DFT results

With transition-state theory on optB88-vdW//r2SCAN+rVV10, we obtain for the reaction O-H* + Ru(EtCp)2 → O-Ru(EtCp)* + EtCpH (Ru(EtCp)2 = bis(ethylcyclopentadienyl)ruthenium) at a full inhibitor layer of butanoic acid (bound by nPrCOOH + OH* → C4H7O2* + H2O; 3.4 per nm²), less one molecule per cell, on OH-terminated amorphous SiO₂ (4.1 OH nm⁻²) (1.45 nm² surface unit cell, gas-phase pressure of 10 Pa) (remark: not checked against measurements; an unconfirmed saddle; one patch of a glass that a learned potential made; the slab has a lower form; with estimated vibrations) a Arrhenius activation energy of the reaction from the adsorbed state (250 °C) of 1.75 eV, a log10 of the rate constant of the reaction from the adsorbed state in s⁻¹ (250 °C) of -5.8, a log10 of the reverse rate constant in s⁻¹ (250 °C) of 6.0 and a log10 of the reaction probability per collision (250 °C) of -15.5.
With transition-state theory on r2SCAN+rVV10, we obtain for the reaction O-H* + SiMe2(NMe2)2 → O-SiMe2(NMe2)* + HNMe2 (SiMe2(NMe2)2 = bis(dimethylamino)dimethylsilane) on OH-terminated amorphous TiO₂ (4.1 OH nm⁻²) (1.46 nm² surface unit cell, gas-phase pressure of 10 Pa) (remark: this method missed its lab check on sticking probabilities; one patch of a glass that a learned potential made; the saddle may be that of another motion) a Arrhenius activation energy of the reaction from the adsorbed state (250 °C) of 0.42 eV, a log10 of the prefactor of the reaction from the adsorbed state in s⁻¹ (250 °C) of 11.4, a log10 of the rate constant of the reaction from the adsorbed state in s⁻¹ (250 °C) of 7.4, a log10 of the reverse rate constant in s⁻¹ (250 °C) of -1.2 and a log10 of the reaction probability per collision (250 °C) of -1.5.
With transition-state theory on ωB97M-V//r2SCAN+rVV10, we obtain for the reaction O-H* + HfCp2Cl2 → O-Hf(C5H5)2Cl* + HCl (HfCp2Cl2 = dichlorobis(cyclopentadienyl)hafnium) at a full inhibitor layer of bis(dimethylamino)dimethylsilane (bound by SiMe2(NMe2)2 + H* → SiC4H12N* + C2H7N; 1.7 per nm²) on OH-terminated amorphous HfO₂ (6.7 OH nm⁻²) (1.19 nm² surface unit cell, gas-phase pressure of 10 Pa) (remark: not checked against measurements; from a constrained structure, not a true saddle; one patch of a glass that a learned potential made; with estimated vibrations) a Arrhenius activation energy of the reaction from the adsorbed state (250 °C) of 1.24 eV, a log10 of the rate constant of the reaction from the adsorbed state in s⁻¹ (250 °C) of 1.5 and a log10 of the reaction probability per collision (250 °C) of -10.4.
Calculations on the reaction [C2H5O]* + MoCl5 → Cl* + [C2H5O]MoCl4 at a full inhibitor layer of ethanol (bound by EtOH → C2H5O* + ½ H2; 5.7 per nm²) on bare Ru(0001) surface (1.57 nm² surface unit cell, gas-phase pressure of 10 Pa) with transition-state theory on r2SCAN+rVV10 (remark: not checked against measurements; a lower path may exist; from a constrained structure, not a true saddle; the adsorbed precursor is ionized, so this holds only at about one per cell; the products lie above the transition state; the top may be a constrained point on the way into the layer; with estimated vibrations) yield a Arrhenius activation energy of the reaction from the adsorbed state (400 °C) of 0.84 eV, a log10 of the prefactor of the reaction from the adsorbed state in s⁻¹ (400 °C) of 12.2 and a log10 of the rate constant of the reaction from the adsorbed state in s⁻¹ (400 °C) of 5.9.
With transition-state theory on HSE06-D3(BJ)//r2SCAN+rVV10, we obtain for the reaction C2H3O2* + H2O → AcOH + OH* at a full inhibitor layer of acetic acid (bound by AcOH + NH2* → C2H3O2* + NH3; 4.3 per nm²) on amorphous Si3N4 with 4.3 NH2 and 4.3 NH per nm² (1.16 nm² cell, gas at 10 Pa) (remark: r2SCAN+rVV10 missed its lab check on layers' densities and losses; its edge-sharing tetrahedra may be unusually reactive; one patch of a glass that a learned potential made; the saddle covers only part of the step; the slab has a lower form; the top comes before the co-reactant splits) a Arrhenius activation energy of the reaction from the adsorbed state (250 °C) of 0.97 eV, a log10 of the rate constant of the reaction from the adsorbed state in s⁻¹ (250 °C) of 1.9, a log10 of the reverse rate constant in s⁻¹ (250 °C) of -0.1 and a log10 of the reaction probability per collision (250 °C) of -9.6.
Calculations on the reaction SiMe2(nOct)(NMe2) → C12H28NSi* + H* (by C-H scission; SiMe2(nOct)(NMe2) = (dimethylamino)dimethyl(octyl)silane) on bare Cu(111) surface (1.48 nm² surface unit cell, gas-phase pressure of 10 Pa) with transition-state theory on r2SCAN+rVV10 (remark: this method missed its lab check on sticking probabilities; crowded by its periodic images) yield a Arrhenius activation energy of the reaction from the adsorbed state (250 °C) of 1.04 eV, a log10 of the prefactor of the reaction from the adsorbed state in s⁻¹ (250 °C) of 12.1, a log10 of the rate constant of the reaction from the adsorbed state in s⁻¹ (250 °C) of 2.1, a log10 of the reverse rate constant in s⁻¹ (250 °C) of 4.3 and a log10 of the reaction probability per collision (250 °C) of -1.1.
With transition-state theory on optB88-vdW//r2SCAN+rVV10, we obtain for the reaction O-H* + Ru(tmm)(CO)3 → O-Ru(CO)3(tmm·H)* (Ru(tmm)(CO)3 = tricarbonyl(trimethylenemethane)ruthenium) at a full inhibitor layer of trimethoxy(propyl)silane (bound by Si(nPr)(OMe)3 + H* → SiC5H13O2* + CH4O; 1.8 per nm²), less one molecule per cell, on TiN(111) covered by a complete O layer continuing the N sublattice, with H on one third of the O atoms (1.62 nm² surface unit cell, gas-phase pressure of 10 Pa) (remark: not checked against measurements; from a constrained structure, not a true saddle; with estimated vibrations) a Arrhenius activation energy of the reaction from the adsorbed state (250 °C) of 0.29 eV, a log10 of the rate constant of the reaction from the adsorbed state in s⁻¹ (250 °C) of 10.5, a log10 of the reverse rate constant in s⁻¹ (250 °C) of 11.3 and a log10 of the forward rate per site in s⁻¹, ignoring the reverse reaction (250 °C) of 4.2.
With transition-state theory on r2SCAN+rVV10, we obtain for the reaction Hf(NEtMe)4 → C12H31HfN4* + H* (by C-H scission; Hf(NEtMe)4 = tetrakis(ethylmethylamido)hafnium) on bare W(110) surface (1.13 nm² surface unit cell, gas-phase pressure of 10 Pa) (remark: this method missed its lab check on sticking probabilities; crowded by its periodic images) a Arrhenius activation energy of the reaction from the adsorbed state (250 °C) of 0.31 eV, a log10 of the prefactor of the reaction from the adsorbed state in s⁻¹ (250 °C) of 12.9, a log10 of the rate constant of the reaction from the adsorbed state in s⁻¹ (250 °C) of 9.9, a log10 of the reverse rate constant in s⁻¹ (250 °C) of -0.2 and a log10 of the reaction probability per collision (250 °C) of 0.0.